tetragonal TaRh(001) (space group P4/nmm), 6.0 Å slab / PBEsol+SOC / WF: 4.07 eV
monoclinic Ir2Co(100) (space group C2/m), 18.6 Å slab / SOGGA / D(E) averaged from about 0.2 eV below to about 0.2 eV above EF: 1.288 states/eV per atom / spin polarization around the Fermi energy: -5.84 % / largest on-site spin moment: 1.592 μ_B
chalcopyrite ZnSnAs2, As-site S (SAs), site fraction 1/16 / MS-PBEl (remark: doubtful: it includes the strain energy of another functional's geometry) / ΔE_sub: 0.20 eV
tetragonal Ca3Pd2Ag(110) (space group P4/mmm), 5.0 Å slab / HISS (remark: doubtful: it includes the strain energy of another functional's geometry) / surface formation energy: 0.60 J/m^2
Ba2LaTaO6 (space group R-3), Au substituting for Ta, 1 in 4 / r²SCAN / ΔE_sub: 11.11 eV
rhombohedral ScMo2Fe9 (space group R-3m), neutral vacancy on the Fe sublattice (VFe) (7-fold site), calculated in a cell of 36 atoms / r²SCAN (remark: doubtful: a reported test of magnetic order or of stability may not show what is said of it) / total spin moment ms of the cell: 52.69 μ_B
monoclinic YPd2Au8(100) (space group C2/m), 21.6 Å slab / HSE06 / calculated Eg: 0.00 eV
monoclinic Sc2Ni2GaSi (space group C2/m) / GGA-PBEsol / D(E) averaged from about 0.4 eV below to about 0.4 eV above EF: 0.732 states/eV per atom / mixing energy relative to ScNiGa and ScNiSi in the Imma structure: 8.529 meV atom⁻¹
Sr2Ag2Zn (space group C2/m) / GGA-PBEsol / D(E) averaged from about 0.4 eV below to about 0.4 eV above EF: 0.566 states/eV per atom / Hill-averaged shear modulus GH: 16.24 GPa / polycrystalline Young's modulus (Hill): 42.94 GPa / Voigt-Reuss-Hill Poisson ratio ν_VRH: 0.322 / longitudinal wave velocity of the polycrystalline aggregate: 3.255 km s⁻¹ / polycrystalline transverse sound velocity: 1.668 km s⁻¹
tetragonal ordered KI0.5Cl0.5 (space group P4/mmm) / r²SCAN / density: 2.578 g/cc / mean distance to the closest neighbouring atom: 3.382 Å / avg. distance from Cl to its 6 NNs: 3.383 Å / avg. distance from I to its 6 NNs: 3.383 Å
ordered In0.5Ga0.5As, slab model of the (110) surface, roughly 8 Å in thickness, outermost As sites occupied by P / MS0 / electron affinity (EA): 3.93 eV
Pb3S2Se (space group P21/m), (010) surface, 6.3 Å film / TASK / electron affinity (EA): 3.00 eV
cubic Zr4O (space group Pm-3m), neutral vacancy on the Zr sublattice (VZr) (12-fold site), calculated in a cell of 40 atoms / r²SCAN / average outward movement of the atoms coordinating the defect site: 0.035 Å / largest host-atom relaxation distance: 0.046 Å
orthorhombic Ti5Mo3 (space group Pmm2) / vdW-DF3-opt1 / D(E) averaged from about 0.4 eV below to about 0.4 eV above EF: 1.453 states/eV per atom
orthorhombic ordered ZnSe0.4Te0.6(100) (space group Imm2), 4.2 Å slab / LDA (remark: doubtful: it includes the strain energy of another functional's geometry) / surface formation energy: 0.45 J/m^2
tetragonal ScCuOS(101) (space group P4/nmm), 13.2 Å slab / r2SCAN-L (remark: doubtful: it includes the strain energy of another functional's geometry) / surface formation energy: 0.19 J/m^2
orthorhombic TlF(010) (space group Pmmn), 17.8 Å slab / WC (remark: doubtful: it includes the strain energy of another functional's geometry) / surface formation energy: 0.19 J/m^2
rhombohedral AuCoS2 (space group R-3m) / MN15 / calculated largest energy gap near the Fermi level: 2.636 eV / calculated highest occupied to lowest unoccupied eigenvalue gap: 2.636 eV
trigonal CsCaSbCl6(11-20) (space group P312), 10.5 Å slab / optPBE-vdW / calculated Eg: 3.18 eV
rhombohedral Th2S2SeH2 (space group R-3m), 2D slab, 1L / HSE06+D3(BJ) / IP: 7.86 eV
tetragonal ZrTe (space group P4/nmm), 2D slab, 1L / r2SCAN+D3(BJ) / WF: 3.64 eV
monoclinic ZnN6 (space group C2), Zn-site Mo (MoZn), 12.5% Mo doping / LDA+U / total spin moment ms of the cell: 2 μ_B / largest on-site spin moment: 1.265 μ_B
tetragonal CaMg2Cu4 (space group I4/mmm) / r²SCAN / D(E) averaged from about 0.4 eV below to about 0.4 eV above EF: 0.366 states/eV per atom
trigonal Ti2Co2NiSi4(11-20) (space group P-3m1), 5.7 Å slab / LDA / calculated Eg: 0.00 eV